Calculated properties

PtTiGeSi (space group P4mm) by r2SCAN -> volume 15.3 Å3/atom